Simulation summary

Q: What does LAK give for Ag2TaNbO6 (#148) (superlattice with a 1 + 1 repeat)?
A: The mean electron effective mass is 0.50 m_e.

Task: estimate the PBEsol result for Ni4SbPAs2 (#25) (superlattice with a 1 + 1 repeat).
Answer: density 7.841 g/cm³, mean distance to the nearest neighbour 2.370 Å, lattice constant a 3.628 Å, lattice constant b 4.964 Å, lattice constant c 6.319 Å and mean distance from P to its 6 nearest neighbours 2.344 Å

Q: What does r2SCAN give for cubic perovskite SrTiO3 (remark: doubtful)?
A: The hole mass (harmonic mean over directions) is 1.150 m_e.

Task: estimate the PET-OMAD-S (machine-learned potential) result for Mg3Sb2P4 (#215).
Answer: formation energy -0.09 eV/atom

Q: What does PET-OMat-S (machine-learned potential) give for Ta3Nb3Sb2 (R32) (1 + 1 superlattice)?
A: The bulk modulus is 165 GPa.

Q: What does SevenNet-0 (machine-learned potential) give for Fe2CoNiB4 (#6) (superlattice with a 1 + 1 repeat)?
A: The shear modulus (Hill average) is 76.21 GPa, the Young's modulus (Hill average) is 208.0 GPa and the highest zone-centre vibration of the computed cell is 690.7 cm⁻¹.

Task: estimate the LDA result for K4Cl2IBr (P2/c) (2 + 2 superlattice).
Answer: calculated band gap 3.93 eV

Q: What does HSE06@PBE give for a freestanding sheet of AsSbSe2Te (parallel-stacked bilayer, Se on top of As) (remark: doubtful)?
A: The calculated smallest direct gap is 0.960 eV.

Q: What does MACE-MPA-0 (machine-learned potential) give for Ni2SnBi (#164) (superlattice with a 2 + 2 repeat)?
A: The bulk modulus is 91 GPa.

Task: estimate the HSE06 result for a freestanding sheet of InS.
Answer: electron affinity 4.12 eV

Task: estimate the PBEsol result for YAlN2 (#156).
Answer: mean electron effective mass 0.25 m_e

Task: estimate the LDA result for a freestanding sheet of Cr2Se2Te (2L, θ = 180°, Te atop Cr) (remark: doubtful).
Answer: work function 5.33 eV

Task: estimate the PBE result for Cu2TlInSe2S2 (#5) (superlattice with a 1 + 1 repeat).
Answer: mean distance from Se to its 4 nearest neighbours 2.573 Å and mean distance from S to its 4 nearest neighbours 2.455 Å

Task: estimate the MACE-MPA-0 (machine-learned potential) result for AlAs (#186).
Answer: formation energy 0.16 eV/atom
Experiment gives AlAs (F-43m) a formation enthalpy of -27.8 kcal/mol (298 K).

Q: What does PBEsol give for AgAu (#123) (superlattice with a 1 + 1 repeat)?
A: The volume is 16.8 Å³/atom.

Task: estimate the PBEsol result for TaP2 (#12).
Answer: calculated band gap 0.00 eV

Task: estimate the PBE result for NaBiTeSe (#156) (superlattice with a 3 + 3 repeat).
Answer: volume 36.7 Å³/atom

Task: estimate the PET-OMAD-S+D3(BJ) (machine-learned potential) result for ordered AlSb0.5As0.5 (#115) (superlattice with a 4 + 4 repeat).
Answer: formation energy -0.17 eV/atom

Task: estimate the PBE+D3(BJ) result for HfSeS (#164) (superlattice with a 4 + 4 repeat).
Answer: density 7.013 g/cm³, mean distance to the nearest neighbour 2.605 Å, lattice constant a 3.661 Å, lattice constant c 23.63 Å, mean distance from Se to its 3 nearest neighbours 2.657 Å and mean distance from S to its 3 nearest neighbours 2.553 Å

Q: What does PBEsol give for Co3Ge2 (P-6m2)?
A: The lattice constant a is 3.873 Å, the lattice constant c is 4.794 Å, the density is 8.588 g/cm³, the mean distance to the nearest neighbour is 2.303 Å and the mean distance from Ge to its 3 nearest neighbours is 2.337 Å.

Task: estimate the PBE result for Zn4S2SeTe (#6).
Answer: elastic Debye temperature 278.7 K

Q: What does r2SCAN give for ordered Si0.375Ge0.375Sn0.25 (#7) (superlattice with a 2 + 2 repeat)?
A: The formation energy is 0.12 eV/atom.

Q: What does PBE+D3(BJ) give for AuAgSn2 (#51) (remark: doubtful: it includes the strain energy of another functional's geometry)?
A: The formation energy is -0.05 eV/atom.

Q: What does r2SCAN give for a freestanding sheet of FeI2 (bilayer, parallel stacking, I above subsurface I)?
A: The work function is 4.99 eV.